DFT results

tetragonal Mo1 Si2 (I4/mmm), germanium diffusion by exchange with a vacancy, Si-site substitutional–vacancy pair, vacancy also on the Si site by optB86b-vdW on r2SCAN geometries (remark: not checked against measurements; activation energies built on it missed their lab check) => Em in the (001) plane 0.65 eV, upper bound on the migration barrier for three-dimensional diffusion 1.23 eV, maximum saddle-point energy of the dopant-moving jumps, with the lowest dopant–vacancy pair as zero 0.42 eV